Computed values

- amorphous indium gallium zinc oxide with an atomic ratio of In:Ga:Zn = 3:1:2, O atom (bonded to 2 In and 2 Zn at 1.94 to 2.17 Å), no defects, quench #2: r2SCAN with semicore states (remark: such values missed their lab check; a learned potential made the glass) C_Q(¹⁷O) 4.01 MHz
- gas-phase ion-pair formation e⁻ + SiCl2(OEt) → SiCl2⁻ + OEt⁺ (rearranged) + e⁻: B2GP-PLYP-D3(BJ)//ωB97X-D3(BJ) (remark: not checked against measurements) reaction threshold energy from thermochemistry at 0 K 8.23 eV
- amorphous indium gallium zinc oxide with an atomic ratio of In:Ga:Zn = 4:2:3, Ga atom (bonded to 5 O; to 4 O without the defect; 3.23 Å from the defect) at an O vacancy holding one H (charge -1; as H on metal; the missing O was bonded to 3 In and 1 Zn; nearest metals In at 2.2 Å, In at 2.2 Å, Zn at 2.3 Å, In at 2.3 Å and Ga at 3.2 Å): HSE06 on r2SCAN geometries (remark: such values missed their lab check; a learned potential made the glass; it may ionize in a larger cell; metals trap two of the electrons, and in HSE06 such forms are almost never as stable as charge +1) ⁷¹Ga quadrupolar coupling constant C_Q 18.0 MHz
- bilayer of α-In2Se3-type Ga2S3 (fourfold side down) on α-In2Se3-type Ga2S3 (fourfold side up) sliding from AcBbA BcCaB to AcBbA CaAbC stacking, sites labeled bottom to top, uppercase for anions and lowercase for cations: r2SCAN+rVV10 (remark: not checked against measurements; the shear stress is rough) theoretical shear strength for interlayer slip 302 MPa
- formation of [TaF4(OH)2]⁻ and H2O from [TaOF3(OH)(H2O)]⁻ and HF in aqueous media: r2SCAN-D4/SMD//B3LYP-D4 with no outer waters (remark: not checked against measurements, and ωB97M-V/SMD's mean absolute error on binding constants is 8.1 log units) logarithmic equilibrium constant log K at 25 °C 10.9
- Co_5 on F-terminated TiN(111), F filling every site of the next N layer, best structure from the search, no reaction with the substrate: r2SCAN+rVV10 (remark: this method missed its lab check; rests on an intact structure that is metastable against reacting with the surface; an idealized termination) E_b/n relative to isolated adatoms (positive = attractive) 1.33 eV, binding energy of one atom to the rest of the adsorbed cluster, relative to an isolated adatom (positive if bound) 2.31 eV, average binding energy per atom of the supported cluster, free-atom reference (positive = bound) 2.27 eV, E_3 + E_2 − E_N (adsorbed clusters, N the total number of atoms) 3.38 eV
- SiF3CH3 adsorbed on Si-terminated t-WSi2(112): r2SCAN+rVV10//rev-vdW-DF2 (remark: the same calculation in rev-vdW-DF2 missed its lab check on binding energies) harmonic free energy of adsorption at 10 Pa and 200 °C 0.80 eV, harmonic free energy of adsorption at 10 Pa and 300 °C 1.02 eV, harmonic free energy of adsorption at 10 Pa and 400 °C 1.24 eV
- the aqueous cleavage of the Si-N bond of Si(OH)-NH at a corner of the cage Si4(NH)6, whose other corners bear H (a cluster model of silicon nitride) by H3PO4, 3 further explicit waters, etchant at 1 mol/L, associative path: r2SCAN-D4/SMD//B3LYP-D4 (remark: this method missed its lab check; ωB97M-V's Si-N barriers are far below those from measured etch rates) Δ‡G at 25 °C (greatest increase from the reactants or any preceding local minimum) 16.1 kJ mol⁻¹, log₁₀(k_TST/s⁻¹) per bond (25 °C, [etchant] = 1 M) 10.0
- amorphous In-Ga-Zn oxide (In:Ga:Zn = 2:1:1), Zn atom (bonded to 4 O; 3.72 Å from the defect) at an O vacancy (charge 0; the missing O was bonded to 3 In and 1 Zn; nearest metals Zn at 1.7 Å, In at 1.8 Å, In at 2.2 Å, In at 2.6 Å and Zn at 3.5 Å): HSE06 on r2SCAN geometries (remark: such values missed their lab check; a learned potential made the glass) electric quadrupole interaction constant C_Q(⁶⁷Zn) -6.7 MHz
- amorphous indium gallium zinc oxide with an atomic ratio of In:Ga:Zn = 2:1:2, 12 non-hydroxyl O atoms (those within 4 Å of the defect) at interstitial H (charge -1; as a hydroxyl; nearest metals Ga at 2.3 Å, In at 2.4 Å, Zn at 2.7 Å, In at 2.7 Å and Zn at 2.8 Å): DFT-r2SCAN (remark: not checked against measurements; a learned potential made the glass; it may ionize in a larger cell; metals trap two of the electrons, and in HSE06 such forms are almost never as stable as charge +1; without the cell's charged background, about 0.2 eV higher per unit of positive charge) average initial-state O 1s BE shift vs. the same atoms in the defect-free cell -0.01 eV
- O₂Si≡Si• centre near the SiO2/Si(111) interface, 1.4 Å into the amorphous SiO2 from interface 1, total charge 0, reaction: Si• + H2 → Si-H + H: DFT-HSE06 (remark: one path at one site in one model; the released atom ends up bonded, not free; an end point may not be fully relaxed; more than one step, with one saddle converged; this method missed its lab check) activation energy of the forward reaction 0.54 eV
- bare C54-phase TiSi2(001), MoO2Cl2 adsorbed on a full inhibitor layer of (dimethylamino)trimethylsilane (bound by SiMe3(NMe2) → SiC3H9* + C2H6N*; 1.3 per nm²), less one molecule per cell,, 1.57 nm² of surface per supercell: optB88-vdW//r2SCAN+rVV10 (remark: not checked against measurements; its electronic state is in doubt; the slab has a lower form) molecular adsorption energy, E(surface + molecule) − E(surface) − E(molecule) -5.15 eV
- gaseous Fe(OH), name: hydroxoiron: PBE0-D3(BJ)//ωB97X-D3(BJ) (remark: not checked against measurements; a ground state's spin is unsure) vertical IE 7.72 eV, adiabatic ionization energy 7.60 eV, electron affinity at the fixed neutral geometry 1.01 eV, adiabatic electron affinity E_ea 1.09 eV
- cubic ruthenium aluminide in Pm-3m, No. 221, O atoms randomly occupying interstitial sites, 6.1 defects per 100 lattice sites: LDA on PBEsol geometries density of states at the Fermi level 0.64 states/(eV atom)
- gaseous AlCl2(NEt2), name: dichloro(diethylamido)aluminium: ωB97M-V//ωB97X-D3(BJ) contribution of aluminum 3s atomic orbitals to the molecular orbital holding the excess electron in the relaxed anion 32 %, contribution of aluminum 3p atomic orbitals to the molecular orbital holding the excess electron in the relaxed anion 32 %, contribution of chlorine 3p atomic orbitals to the molecular orbital holding the excess electron in the relaxed anion 14 %, contribution of nitrogen 2p atomic orbitals to the molecular orbital holding the excess electron in the relaxed anion 8 %, excess-electron orbital weight outside the occupied free-atom shells (relaxed anion) 8 %, rms radius of the anion orbital holding the extra electron after geometry relaxation 2.1 Å
- amorphous Si3N4 surface with 4.3 NH2 nm⁻² and 4.3 NH nm⁻², MoCl5 adsorbed, lateral cell area 1.16 nm², under 10 Pa of gas: transition-state theory on HSE06-D3(BJ)//r2SCAN+rVV10 (remark: not checked against measurements; includes a surface proton's move; one patch of a glass that a learned potential made; the slab has a lower form) log10(θ) at adsorption-desorption equilibrium for the intact molecule, 250 °C, reactions ignored 0.0
- Ta in place of one Rh atom 2.2 Å below the Rh(111) surface: rev-vdW-DF2 perpendicular height of tantalum measured from the outermost atoms of the clean surface -2.07 Å, Ta displacement from the ideal lattice site 0.08 Å, shortest d(Ta–Rh) 2.63 Å, Bader charge of the tantalum atom 1.50 e, maximum host-atom displacement 0.06 Å
- HfF4 surface with (100) orientation, reaction Hf* + 4 F* + 4 SiI4(g) → Hf vacancy + HfI4(g) + 4 SiFI3(g) at a top Hf atom (originally bonded to 6 F), periodic surface cell, 1.52 nm² in area: ωB97M-V//r2SCAN+rVV10 (remark: r2SCAN+rVV10 missed its lab check on which materials etch) overall ΔE per removed atom 2.75 eV
- Hf0.5Zr0.5O2 (polar orthorhombic, No. 29) doped with La on 6.25% of cation sites and F on 3.12% of anion sites, cell and ions relaxed to zero stress, single Hf15Zr15La2O62F2 SQS cell, single-domain state, 1 along the long axis, 3 along P measured from the fluorite phase: DFT-r2SCAN (remark: not checked against measurements) piezoelectric stress constant e33 -1.41 C/m², piezoelectric stress constant e31 -2.01 C/m², piezoelectric stress constant e32 -1.51 C/m², piezoelectric stress constant e15 -0.33 C/m², piezoelectric stress constant e24 0.71 C/m²
- (001)-oriented silicon (2×1 surface, bare apart from the active site), band of the Ge-H stretch of GeH bonded to three Si (one mode per cell) at the reacting site before the step H* + H* → H2(g) (at the two atoms of one dimer (Si-H and Ge-H)), computational cell 2.4 nm² in area: DFT-PBEsol bond length averaged over the stretching bonds 1.547 Å
- intermediate of the gas-phase ligand exchange Cu(iPr-amd) + Al(CH3)3 → Cu(CH3) + Al(iPr-amd)(CH3)2, singlet, with both the old and the new bonds; iPr-amd: N,N'-diisopropylacetamidinate: ωB97X-D3(BJ) entropy relative to the separated reactants at 298 K and 1 bar -212.4 J/(mol K), r(Cu–Al) for the extra bond linking the two reactants 2.38 Å, Mayer bond index of the additional Cu–Al bond joining the two reactants 0.29, total Hirshfeld charge of the reactant 1 fragment 0.28 e
- 1T-HfS2 in P-3m1, interstitial B, with the pure elements as reservoirs: r2SCAN+rVV10 with HSE06 band edges (remark: a lower state may be missing; the guest may have taken a host atom's site; not converged with the cell's size; not checked against measurements) defect formation energy at mid-gap 1.16 eV, q minimizing the formation energy E_f(q) at E_F = E_g/2 above the VBM 3 e
- fcc Ir Σ5 (001) twist grain boundary containing Cl, area per solute atom of 0.74 nm²: DFT-r2SCAN (remark: only its sign was checked against measurements) Rice-Wang change in work of separation per solute atom, solute at its most stable site on either fracture surface (negative if embrittling) -4.59 eV, ΔW_sep (solute at its lowest-energy fracture-surface site) -0.99 J/m²
- scission of the germanium–oxygen bond in Ge(OH)3-OSi(OH)3 (a molecular model for the oxide of SiGe) by HF in water, associative pathway, 3 additional explicit waters, etchant concentration 1 mol/L: B3LYP-D4/C-PCM (remark: this method missed its lab check) free-energy increase ΔG at 25 °C between the two states identified by ωB97M-V as setting the barrier 19.1 kJ mol⁻¹
- amorphous In-Ga-Zn oxide (In:Ga:Zn = 1:1:2), Ga atom (neighbours O at 1.85, 1.87 and 1.88 Å; H at 1.61 Å; nearest metal Zn at 2.85 Å; 1.61 Å from the defect) at an O vacancy holding one H (charge -1; as H on metal; the missing O was bonded to 1 Ga and 2 Zn; nearest metals Zn at 1.6 Å, Zn at 1.9 Å, Ga at 2.0 Å, Zn at 2.9 Å and Ga at 3.3 Å): DFT-r2SCAN (remark: such values missed their lab check; a learned potential made the glass; it may ionize in a larger cell; metals trap two of the electrons, and in HSE06 such forms are almost never as stable as charge +1) ⁷¹Ga quadrupolar coupling constant C_Q -3.8 MHz, asymmetry parameter η of the electric field gradient tensor 0.50
- gas-phase dissociation iPr-fmd → CH3CHNCHNCH(CH3)2 + CH3, parent molecule: the neutral radical of the N,N'-diisopropylformamidinato ligand: CCSD(T)//ωB97X-D3(BJ) (remark: not checked against measurements) bond strength (BDE, 0 K) 1.05 eV
- ZrO2(-111) (monoclinic, hydroxylated, bridging OH at 4.5 nm⁻²), adsorbed product of the step O-H* + Hf(NMe2)4 → O-Hf(NMe2)3* + HNMe2, coverage = 0.75/nm2: r2SCAN on r2SCAN+rVV10 geometries (remark: the product may have lower forms) adsorption-induced vacuum level shift ΔE_vac (relative to the surface without adsorbate) -0.23 eV
- hexagonal indium nitride, Sb atom occupying an In lattice site (Sb_In), growth conditions Δμ_Sb = -0.5 eV and Δμ_In = 0 eV, measured from the elemental solids or gases: r2SCAN with HSE06 band edges + a hydrogenic model with r2SCAN's band mass (remark: an unsure finite-size correction; not checked against measurements) formation energy in the +1 charge state with the Fermi level at the valence band maximum -0.47 eV, formation energy in the 0 charge state with the Fermi level at the valence band maximum 0.21 eV
- bare Ru(0001) versus amorphous SiO2 with 4.1 OH per nm², initial uptake of (1-ethyl-1,4-cyclohexadiene)(ethylbenzene)ruthenium after the inhibitor aniline (100 Pa; a full layer wherever it stays), precursor at 10 Pa: transition-state theory on optB88-vdW//r2SCAN+rVV10 (no better than guessing on published processes) (remark: r2SCAN+rVV10 missed its lab check on sticking probabilities; first steps on ideal surfaces, not a film's selectivity; one patch of a glass that a learned potential made; the reference surface relaxed to a lower form; the slab has a lower form; this approach missed its lab check on selectivity; uptake on Ru(0001) is rough; uptake on SiO2 is rough) log10 of the uptake selectivity for Ru(0001) over SiO2 (ratio of rates) at 150 °C -6.7
- AlCl3 adsorbate on the clean (110) face of rutile-structured GeO2, molecular adsorption, coverage 0.93 nm⁻²: rev-vdW-DF2//r2SCAN+rVV10 (remark: not checked against measurements; depends on the slab's thickness; counts from the monomer, though the vapour can be largely dimers) E_slab+ads − E_slab − E_ads,free -2.29 eV
- monoclinic IGZO in P2/m, No. 10, F interstitial (F_i), no cation disorder, net spin moment 2 μB in charge state +1 and 1 μB in charge state 0, charge state 0 being a metastable configuration: HISS (remark: the same atoms are lower as another defect; from an extrapolated curve; such values missed their lab check) E(q = +1, R_eq of q = 0) − E(q = +1, R_eq of q = +1) 1.37 eV, S (q = +1, from the q = 0 geometry) 50
- C2H2 adsorbed on Ru(0001)-(2×2)-O with 0.25 ML O in hcp hollows, molecular adsorption, coverage 0.99 nm⁻²: r2SCAN+rVV10 (remark: some Bader basins are ill defined) q_ads (Bader, net) -0.43 e